Simulation summary

[r²SCAN+rVV10 with HSE06 band edges] Cd2ZnTe3 (Cc, No. 9), Vac_Te, Wyckoff position 4a (0.14, 0.08, 0.38) (remark: further charges may be stable): (2+/0) level relative to the valence band maximum = 0.71 eV, (2+/0) level's depth below the conduction band minimum = 1.05 eV, (0/2−) level relative to the valence band maximum = 1.43 eV, (0/2−) level's depth below the conduction band minimum = 0.34 eV
[r²SCAN] Ti5TaC4 (100) (C2/m, No. 12), top layer Ti2C, then TiTaC2: surface relaxation Δz of the outer Ti atoms (relative to the slab center, outward positive) = -0.06 Å, surface relaxation Δz of the outer C atoms (relative to the slab center, outward positive) = 0.05 Å